Simulation summary

tetragonal BeCu2I4 (I-42m) by DD-r2SCANH => calculated largest spacing between adjacent energy levels near the Fermi level 4.417 eV, calculated HOMO-LUMO energy gap ΔE_HL 4.417 eV